HSE06@PBE run on Rb₃Cl₂Br (space group P3̄m1, trigonal) finished: calculated lowest direct band-gap energy E_dir = 5.700 eV
MACE-MPA-0 (machine-learned potential) run on CuCo5 (space group Cmmm) finished: lowest q = 0 optical phonon frequency ν_opt (minus sign if imaginary) = 145.5 cm^-1
DFT-PBEsol run on Ta₂VO₆ (space group P4₂/mnm, tetragonal) (remark: not the ground state) finished: net magnetic moment μ = 0.33 μB per atom
PET-OMAD-S (machine-learned potential) run on Be₃CdCu₃S₇ (space group R3m, rhombohedral) finished: volume per atom = 16.6 Å³/atom